| formula | system | theory | remark | BE(Al 2p3/2) relative to E_vac of the surface prior to adsorption (single-line experimental calibration) [eV] |
|---|---|---|---|---|
| clean amorphous Al₂O₃ surface | surface Al atom (bonded to 3 O, and to Cl of the adsorbate; 0.1 Å below the adsorbate-free surface's top heavy atom) beside reacted SiMe3Cl (split into C3H9Si (on O) and Cl (on Al)), θ = 0.90 nm⁻² | HSE06 ΔSCF on r2SCAN+rVV10 geometries | its lab check passed, but had no case like this; one small patch, and a learned potential made the glass; its calibration, in a metal, may not carry over; other products may be lower | 80.00 |